orthorhombic SnGe8Pb3 (space group Pmm2, No. 25)
functional: DFT-PBEsol
density of states within about 0.4 eV of the Fermi energy: 0.177 states/eV per atom

orthorhombic V4CoTiHf2Ge4 (space group Amm2, No. 38)
functional: DFT-PBEsol
density of states within about 0.4 eV of the Fermi energy: 0.744 states/eV per atom
highest zone-center phonon frequency of the computed cell: 337.4 cm^-1

tetragonal RhCoSi4 (space group I422, No. 97)
functional: DFT-r2SCAN
density of states within about 0.4 eV of the Fermi energy: 0.323 states/eV per atom
highest zone-center phonon frequency of the computed cell: 424.8 cm^-1
alloy formation enthalpy from the I4/mcm parent compounds CoSi2 and RhSi2: 45.72 meV per atom

monoclinic V3TiZr4As4 (space group C2/m, No. 12)
functional: DFT-PBEsol
density of states within about 0.4 eV of the Fermi energy: 0.562 states/eV per atom
GH: 81.45 GPa
VRH-averaged elastic modulus E: 209.7 GPa
highest zone-center phonon frequency of the computed cell: 337.9 cm^-1
alloy formation enthalpy from the I4/mmm parent compounds ZrTiAs and ZrVAs: -6.316 meV per atom
Poisson's ratio (Voigt–Reuss–Hill average): 0.287

Au4TeSe (space group P4mm)
functional: vdW-DF3-opt1
density of states within about 0.4 eV of the Fermi energy: 0.065 states/eV per atom
GH: 13.88 GPa
VRH-averaged elastic modulus E: 36.53 GPa
elastic stiffness coefficient c11: 83.66 GPa
elastic stiffness coefficient c12: 29.97 GPa
elastic stiffness coefficient c13: 19.21 GPa

cubic AlZn3 (space group Pm-3m, No. 221)
functional: HSE12s
density of states within about 0.4 eV of the Fermi energy: 0.272 states/eV per atom

AuCuSn (space group Imm2)
functional: DFT (LDA)
remark: doubtful: it relaxed to a cell whose proportions differ from the given one's by over 8%
density of states within about 0.4 eV of the Fermi energy: 0.274 states/eV per atom

Co2FeGa (space group P4/mmm)
functional: r²SCAN+rVV10
density of states within about 0.4 eV of the Fermi energy: 0.541 states/eV per atom
spin polarization near the Fermi level: -23.61 %
largest on-site spin moment: 2.985 μB

orthorhombic Ni3Nb (space group Fmmm, No. 69)
functional: DFT-r2SCAN
density of states within about 0.4 eV of the Fermi energy: 0.489 states/eV per atom
highest zone-center phonon frequency of the computed cell: 261.8 cm^-1

tetragonal NiVZrHf (space group P4mm, No. 99)
functional: BEEF-vdW
density of states within about 0.4 eV of the Fermi energy: 1.187 states/eV per atom
spin polarization near the Fermi level: -3.01 %
largest on-site spin moment: 0.677 μB

cubic Ir4AlSc3 (space group Im-3m, No. 229)
functional: TPSS
density of states within about 0.4 eV of the Fermi energy: 0.218 states/eV per atom

Sr4Ir2Pt2C3N (space group Fmmm)
functional: optB86b-vdW
density of states within about 0.4 eV of the Fermi energy: 0.369 states/eV per atom